DFT results

amorphous SiO$_{2}$ surface with 4.1 OH groups per square nanometer, reaction O-H* + O-La(C5H5)2* → (O)2La(C5H5)* + CpH (later ligand exchange; following O-H* + LaCp3 → O-La(C5H5)2* + CpH; the grafted La is bonded to one O and two OH of the surface), A$_{cell}$ = 1.45 nm² by r2SCAN+rVV10 (remark: one patch of a glass that a learned potential made) -> pre-reaction HOMO level of the slab relative to E$_{vac}$ -5.86 eV, energy of the slab's lowest unoccupied state relative to the vacuum level before reaction -1.90 eV, Δμ$_{z}$ per cell at the TS relative to the surface before reaction (z along the outward normal) -0.03 e Å